1. Ca$_{3}$PTaO$_{7}$ (No. 107): DFT (LDA) N(E) within ~0.4 eV of E$_{F}$ 0.061 states/eV per atom
2. Ag2ZnSiH8 (P3m1): PBE+D3(BJ) N(E) within ~0.4 eV of E$_{F}$ 0.136 states/eV per atom
3. Ca$_{3}$Ga$_{8}$ (No. 71), +1% (001) biaxial strain: DFT-PBEsol N(E) within ~0.4 eV of E$_{F}$ 0.356 states/eV per atom, strain energy 1.614 meV atom⁻¹, average in-plane stress (tensile positive) 1.077 GPa
4. Co$_{3}$NiSi$_{8}$ (No. 12), -1.2% [001] uniaxial strain: DFT-PBEsol N(E) within ~0.4 eV of E$_{F}$ 0.264 states/eV per atom, strain energy 1.178 meV atom⁻¹, uniaxial stress σ (positive in tension) -2.591 GPa
5. VOF (vanadium(III) oxyfluoride) (No. 14), +1% [001] uniaxial strain: DFT-PBEsol N(E) within ~0.4 eV of E$_{F}$ 0.377 states/eV per atom, spin polarization near the Fermi level 99.56 %, highest spin magnetic moment among all atomic sites 1.908 Bohr magnetons, strain energy 0.755 meV atom⁻¹, uniaxial stress σ (positive in tension) 2.521 GPa
6. LiVI$_{4}$, isolated sheet: DFT (LDA) (remark: not the ground state; doubtful) N(E) within ~0.4 eV of E$_{F}$ 0.600 states/eV per atom
7. Hf3ZrNb2N6 (P3m1): rSCAN N(E) within ~0.4 eV of E$_{F}$ 0.331 states/eV per atom
8. PdAu4Cu3Sn4 (C2/m): RPBE N(E) within ~0.4 eV of E$_{F}$ 0.335 states/eV per atom
9. NbSeS (No. 187): DFT-PBE (remark: doubtful) N(E) within ~0.4 eV of E$_{F}$ 0.695 states/eV per atom
10. Ge4Sb3Br3 (P21/m): rev-vdW-DF2 N(E) within ~0.4 eV of E$_{F}$ 0.427 states/eV per atom
11. Ti6AlSiC4 (P-6m2): DFT-PBE N(E) within ~0.4 eV of E$_{F}$ 0.309 states/eV per atom
12. delta-molybdenum mononitride (No. 186), -3% biaxial (0001) strain at constant perpendicular cell length: DFT-PBE N(E) within ~0.4 eV of E$_{F}$ 0.414 states/eV per atom
13. Ge$_{6}$Si$_{5}$C (No. 156), -0.8% (11$\bar{2}$0) biaxial strain: DFT-PBEsol N(E) within ~0.4 eV of E$_{F}$ 0.093 states/eV per atom, strain energy 1.559 meV atom⁻¹, average in-plane stress (tensile positive) -1.569 GPa
14. TiCrO$_{4}$ (No. 31), [010], [001] shear strain component = +2.25%: PW91 N(E) within ~0.4 eV of E$_{F}$ 0.199 states/eV per atom, spin polarization near the Fermi level 99.43 %, highest spin magnetic moment among all atomic sites 1.999 Bohr magnetons
15. B$_{3}$V$_{3}$N$_{8}$ (No. 174), -3% [1$\bar{1}$00] uniaxial strain: DFT-PBEsol N(E) within ~0.4 eV of E$_{F}$ 0.161 states/eV per atom, strain energy 5.387 meV atom⁻¹, uniaxial stress σ (positive in tension) -5.965 GPa
16. CdNiO$_{2}$ (No. 227): PW91 (remark: doubtful) N(E) within ~0.4 eV of E$_{F}$ 0.162 states/eV per atom, spin polarization near the Fermi level -8.71 %
17. ordered Hf$_{0.2}$Ti$_{0.8}$Se$_{2}$ (No. 164), -1.2% (0001) biaxial strain: optB88-vdW N(E) within ~0.4 eV of E$_{F}$ 0.273 states/eV per atom, strain energy 2.738 meV atom⁻¹, average in-plane stress (tensile positive) -1.612 GPa
18. magnetite (iron(II,III) oxide), +2.4% (001) biaxial strain: DFT (LDA) (remark: not the ground state) N(E) within ~0.4 eV of E$_{F}$ 1.020 states/eV per atom, spin polarization near the Fermi level -30.11 %, highest spin magnetic moment among all atomic sites 3.486 Bohr magnetons [observed: unstrained Fe3O4 (Fd-3m): ordered moment = 3.82 μB (single crystal, for Fe, 298 K, A (tetrahedral) site, 1.2% Ti, room temperature uncertain)]
19. TaGeC$_{2}$ (No. 156), 38% unlike-species pairs, P3m1 ordering: revPBE N(E) within ~0.4 eV of E$_{F}$ 0.281 states/eV per atom
20. Al$_{2}$NP (No. 156): DFT (LDA) N(E) within ~0.4 eV of E$_{F}$ 0.178 states/eV per atom
21. HfTaAlC (No. 186): DFT-PBE N(E) within ~0.4 eV of E$_{F}$ 0.303 states/eV per atom
22. TiPtPd$_{2}$Ge$_{2}$ (No. 10), constrained to the ZrPtPd$_{2}$Ge$_{2}$ lattice: DFT-PBEsol N(E) within ~0.4 eV of E$_{F}$ 0.708 states/eV per atom
23. Co3Ni3Sn4S4 (Cm), +0.8% biaxial strain in the (001) plane: DFT (LDA) N(E) within ~0.4 eV of E$_{F}$ 0.650 states/eV per atom
24. MnPd2Sb (P4/mmm), no spin: AM05 (remark: doubtful) N(E) within ~0.4 eV of E$_{F}$ 1.505 states/eV per atom